First-principles data

Crystal, Symmetry, System, Functional, Result
CoNi2, -, "(001) film, about 12 Å thick ({111} on the underlying cubic axes), with Fe for the outermost Ni", PBEsol, density of states within about 0.2 eV of the Fermi level 1.026 states/eV per atom; spin polarisation near the Fermi level -61.98 %; largest spin moment on one atom 2.652 μB
TaWMo4Al2, R-3m, "(11-20) surface plane, 6.6-Å-thick slab", r2SCAN, density of states within about 0.2 eV of the Fermi level 0.960 states/eV per atom
Zr4PtGa, I422, -, PBEsol, density of states within about 0.2 eV of the Fermi level 1.026 states/eV per atom; shear modulus (Hill average) 27.10 GPa; Young's modulus (Hill average) 76.10 GPa; elastic constant C11 180.2 GPa; elastic constant C12 111.5 GPa; elastic constant C13 111.6 GPa
TaWMo2, Imm2, "(010) surface plane, 9.0-Å-thick slab", PBEsol, density of states within about 0.2 eV of the Fermi level 0.688 states/eV per atom
Ge6SiC, R3m, "(11-20) surface plane, 5.7-Å-thick slab", r2SCAN, density of states within about 0.2 eV of the Fermi level 0.267 states/eV per atom
HfIr5Al4, P4/mmm, -, BEEF-vdW, density of states within about 0.2 eV of the Fermi level 0.210 states/eV per atom
Mo2IrCo, P4/mmm, "(110) surface plane, 7.6-Å-thick slab", r2SCAN, density of states within about 0.2 eV of the Fermi level 0.990 states/eV per atom
ZrCo2P2, I4/mmm, "(100) surface plane, 3.7-Å-thick slab", PBEsol, density of states within about 0.2 eV of the Fermi level 0.814 states/eV per atom; largest spin moment on one atom 0.000 μB